DFT results

LAK on r2SCAN geometries gives the 102 O atoms in amorphous In-Ga-Zn oxide (In:Ga:Zn = 3:2:1) (defect-free, quenched sample 3) (remark: such values missed their lab check; a learned potential made the glass) a mean absolute C_Q(¹⁷O) (all sites) of 3.42 MHz, a mean absolute value of C_Q (e²qQ/h) for ¹⁷O at the 49 sites bound to 3 metal centres of 4.37 MHz and a mean absolute value of C_Q (e²qQ/h) for ¹⁷O at the 52 sites bound to 4 metal centres of 2.56 MHz.